First-principles data

Formula  Symmetry  Method  E(VB) − E(VB−1) in the spin channel of the valence-band maximum [eV]  Depth of the opposite-spin valence-band top below the VBM [eV]
NpTh3N6  R-3  DFT-r2SCAN  0.07  0.03